an unsupported (100) thin film of I41/amd anatase TiO2 with a thickness of 8 metal-atom layers (2×1 cell, with 3 × (O added as a peroxide) on each face per 72 Å² cell) was studied in r²SCAN+rVV10 (remark: not checked against measurements), where its specific surface energy (mean of both faces, relative to the crystal and free O2 at 0 K) equals 1.40 J m-2, its chemisorption energy per O from O2 as a peroxo species on the bare film (negative when favoured) equals 0.649 eV, its vacuum-level difference ΔE_vac between the two sides (absolute value) equals 0.00 eV and its ionization energy shift with respect to the bare film (referenced to the bulk band edge, average of both faces) equals 0.24 eV.
a free-standing (112) slab of tetragonal (P42/nmc) Hf0.5Zr0.5O2 with 8 cation layers (indexed on a 3.6 × 3.6 × 5.2 Å cell, Hf and Zr in alternate planes, with 2 H2O taken up on each face per 37 Å² cell) was studied in r²SCAN+rVV10 (remark: this method missed its lab check; it may have no barrier to the lower form; only metastable), where its specific surface energy (mean of both faces, relative to the crystal and free H2O at 0 K) equals 0.30 J m-2.
Within LDA on r²SCAN+rVV10 geometries, the 6-cation-layer CeO2(100) slab (fluorite, Fm-3m) in vacuum (with 1 HCl taken up on each face per 29 Å² cell) (remark: not checked against measurements) is found to have a specific surface energy (mean of both faces, relative to the crystal and free HCl at 0 K) of 0.58 J m-2, an energy relative to bulk fluorite (cubic, Fm-3m) and molecular HCl at 0 K of 176.4 meV per cation and a ΔE per adsorbed HCl with respect to the clean film (negative when adsorption is favored) of -2.457 eV.
Within LDA on r²SCAN+rVV10 geometries, a free-standing (111) film of 10 cation layers cut from polar orthorhombic (Pca21) HfO2 (polar axis c, with 1 × (F⁻ added on the positive face and O replaced by F on the negative face) per 45 Å² cell) (remark: not checked against measurements) is found to have a specific surface energy (mean of both faces, relative to the crystal and free HF and H2O at 0 K) of 1.04 J m-2, a ΔE vs. bulk m-phase (P21/c) and free HF and H2O at 0 K of 194.4 meV per cation, a total energy of the corresponding bulk phase relative to the bulk m-phase (P21/c) of 48.6 meV per cation, a reaction energy per pair of surface charges added to the bare film, consuming HF and releasing H2O (negative = favorable) of -4.616 eV and a difference in vacuum energy level, positively poled face minus negatively poled face of 0.83 eV.
an unsupported (100) slab of rutile SnO2 (space group P42/mnm) containing 6 cation layers (2×1 cell, with 2 × (O replaced by 2 F) on each face per 30 Å² cell) was studied in PBEsol on r²SCAN+rVV10 geometries (remark: not checked against measurements), where its specific surface energy (mean of both faces, relative to the crystal and free HF and H2O at 0 K) equals -0.20 J m-2, its energy of formation from bulk rutile (P42/mnm), free HF and free H2O at 0 K equals -62.3 meV per cation, its surface reaction energy for HF on the bare film, per O swapped for 2 F with H2O eliminated (negative if downhill) equals -1.389 eV and its vacuum-level difference ΔE_vac between the two sides (absolute value) equals 0.00 eV.
a free-standing (210) film of 8 cation layers cut from antipolar orthorhombic (Pbca) ZrO2 (indexed on a 10.1 × 5.3 × 5.1 Å cell, with 6 H2O taken up on each face per 74 Å² cell) was studied in r²SCAN+rVV10 (remark: this method missed its lab check), where its specific surface energy (mean of both faces, relative to the crystal and free H2O at 0 K) equals -0.29 J m-2 and its ΔE per adsorbed H2O with respect to the clean film (negative when adsorption is favored) equals -1.663 eV.
Within PBEsol on r²SCAN+rVV10 geometries, an unsupported (110) slab of rutile GeO2 (space group P42/mnm) containing 4 cation layers (2×1 cell, with 4 HF taken up on each face per 36 Å² cell) (remark: not checked against measurements) is found to have a specific surface energy (mean of both faces, relative to the crystal and free HF at 0 K) of -0.85 J m-2, a relative energy (bulk P42/mnm rutile plus free HF at 0 K taken as zero) of -237.7 meV per cation and a ΔE per adsorbed HF with respect to the clean film (negative when adsorption is favored) of -1.034 eV.